Calculated properties

| crystal | case | theory | remark | E$_{tot}$ w.r.t. the polar form [meV per 4-atom cell] |
|---|---|---|---|---|
| single-layer SnS with the SnS structure | at +4% strain along the zigzag axis with the other axis held, in a form that is relaxed from a start with the two planes slid opposite ways, and the metals close together between the chalcogens, on the polar form's lattice | LDA | not checked against measurements; the polar form is unstable | 494.27 |
| SnS-type SnSiSSe monolayer in which Si and Se sit on the upper side and Sn and S on the lower side | in a form that is relaxed from a start with the two planes slid opposite ways, and the metals close together between the chalcogens, on the polar form's lattice | PBEsol | not checked against measurements | -117.51 |